First-principles data

Formula, Symmetry, Method, Result
Hf7LiN8, #225, r²SCAN, magnetization M 0.00 μB per atom
ilmenite-type SnMnO3, -, r²SCAN+U, theoretical Eg (direct) 1.62 eV; theoretical fundamental gap including spin–orbit effects 1.55 eV
Pr3Si2(310) slab, #127, r²SCAN, WF 3.15 eV
Al31InSi16Te16, #3, HSEsol, magnetization M 0.00 μB per atom